{"formula": "beta-RuP4", "sg": "P-1", "case": "temperature: 600, bands: hse06, carriers: holes, doping: 19", "xc": "strained cells' levels (r2SCAN, without spin-orbit coupling)", "DP constant for holes [eV]": 1.0}
{"formula": "monoclinic Ca2 F2 Nb1 O4 Ta1", "sg": "Pm, No. 6", "xc": "DFT-HSE06", "calculated lowest direct bandgap [eV]": 2.16}